SrCd$_{6}$Ag$_{4}$ in P$\bar{6}$m2 by DFT (PBEsol) => average DOS within approximately ±0.4 eV of the Fermi level 0.405 states/eV per atom, maximum zone-centre vibrational frequency of the computational cell 153.3 cm^-1
Ta$_{2}$RuSi$_{2}$ in C2/m by SevenNet-l3i5 (machine-learned potential) => isotropic shear modulus μ (Hill approximation) 67.22 GPa, VRH Young's modulus 182.4 GPa, ν$_{VRH}$ 0.357, polycrystalline longitudinal sound velocity 5.185 km/s, polycrystalline shear wave velocity 2.445 km/s, Debye temperature Θ$_{D}$ from the average sound velocity 329.7 K
Ag$_{3}$Sn in P6$_{3}$/mmc by PBEsol+D3 (remark: doubtful: it includes the strain energy of another functional's geometry) => formation energy -0.02 eV/atom [experiment: Ag3Sn (Pmmn): formation enthalpy = -16.8 kJ/mol (298 K)]
UCo2Ge2 in Cmmm, Sb substituting for Ge (site 1 of 2), 1 in 12 by MACE-MPA-0 (machine-learned potential) => ΔE$_{sub}$ 0.61 eV